- ZnSrBaSe3 (space group Pnma): r2SCAN+rVV10 E_form -1.85 eV per atom
- Nb2TiBaO8 (space group C2/m): r²SCAN E_form -3.05 eV per atom
- RuUH6 (space group R-3m): r²SCAN E_form -0.28 eV per atom
- NaPSe4 (space group Ama2): r2SCAN+rVV10 E_form -0.34 eV per atom
- FePuC2 (space group P4/nmm): r²SCAN E_form -0.11 eV per atom
- Ba2PbAs2O8 (space group R-3m): r²SCAN E_form -2.16 eV per atom
- YRh2Ge2 (space group P4/nmm): r²SCAN E_form -0.92 eV per atom
- AlV8Hf3 (space group R3m): r²SCAN E_form -0.01 eV per atom
- C12H6F2N2O2 (space group P-1): r2SCAN+rVV10 E_form -0.28 eV per atom
- MgCa2Cl6 (space group C2/m): r2SCAN+rVV10 E_form -2.57 eV per atom
- Al2ZrSc3 (space group P4/mmm): r²SCAN E_form -0.33 eV per atom
- MoCo2Zn2 (space group Cmmm): r²SCAN E_form 0.08 eV per atom